Computed values

revPBE gives LaCuPCl (R3m, no. 160) a hole effective mass (harmonic mean over directions) of 1.602 m_e.

TPSS predicts that Pb2Cd2SnSe5 (R3m, no. 160) has a hole effective mass (harmonic mean over directions) of 0.265 m_e.

DFT (PBEsol) predicts that MgSn2TeO6 (Fm-3m, no. 225) has a hole effective mass (harmonic mean over directions) of 0.533 m_e.

r²SCAN+D3(BJ)-ATM predicts that Ga2Al2PAs3 (P-4m2) (+1% biaxial strain in the (001) plane, other dimensions held) has a hole effective mass (harmonic mean over directions) of 0.215 m_e.

DFT (PBEsol) predicts that BaHg2Si2Se7 (Pc, no. 7) (+2% biaxial strain parallel to (001)) has a hole effective mass (harmonic mean over directions) of 0.988 m_e, a strain energy per atom of 1.782 meV per atom and an average in-plane stress (tensile positive) of 0.549 GPa.

r2SCAN meta-GGA predicts that SiGe5N8 (Pm, no. 6) (+1.5% uniaxial deformation along [001]) (remark: doubtful) has a hole effective mass (harmonic mean over directions) of 5.099 m_e.

rev-vdW-DF2 gives h-BN (P6_3/mmc, no. 194) (-2.4% uniaxial deformation along [11-20]) (remark: doubtful) a hole effective mass (harmonic mean over directions) of 0.945 m_e.

PW91 gives chalcopyrite MgSnAs2 a hole effective mass (harmonic mean over directions) of 0.100 m_e.

DFT (PBEsol) predicts that BaSrTi2O6 (Amm2, no. 38) (at 6 GPa) (remark: doubtful) has a hole effective mass (harmonic mean over directions) of 1.125 m_e.

DFT (PBEsol) gives InGaS3 (C2/m, no. 12) (-0.5% biaxial strain parallel to (001)) (remark: doubtful) a hole effective mass (harmonic mean over directions) of 0.961 m_e.

r²SCAN+rVV10 gives half-Heusler NbFeBi a hole effective mass (harmonic mean over directions) of 0.949 m_e.

DFT-LDA predicts that ilmenite CdSnO3 (remark: doubtful) has a hole effective mass (harmonic mean over directions) of 2.391 m_e.

DFT (PBEsol) predicts that K2TaNbO6 (Pm) (-1.5% biaxial strain in the (001) plane) (remark: doubtful) has a hole effective mass (harmonic mean over directions) of 1.458 m_e.

DFT (PBEsol) gives RbLuAsI (R3m) (at 4 GPa) a hole effective mass (harmonic mean over directions) of 0.687 m_e.

rVV10 gives Sn2Ge2SSe3 (Pm) (-1.5% biaxial strain in the (001) plane) a hole effective mass (harmonic mean over directions) of 0.543 m_e, a strain energy per atom of 3.081 meV per atom and an average in-plane stress (tensile positive) of -1.297 GPa.

DFT (PBE) predicts that LuYAl2O6 (R32, no. 155) (+1% biaxial strain parallel to (0001)) has a hole effective mass (harmonic mean over directions) of 0.885 m_e, a strain energy per atom of 2.844 meV per atom and an average in-plane stress (tensile positive) of 4.730 GPa.